[B3LYP-D4/C-PCM] Si-Ge bond oxidation in an aqueous medium with H₂O₂ as the oxidizing agent (SiGe represented by a SiF₃-Ge(SiH₃)₃ cluster), 3 more waters included explicitly, 1 mol dm⁻³ etchant, oxidation proceeds stepwise (remark: this method missed its lab check; ωB97M-V's barriers for Ge and SiGe are far above those from measured etch rates): Gibbs free energy increase at 25 °C between the two points that define the ωB97M-V barrier = 44.2 kJ/mol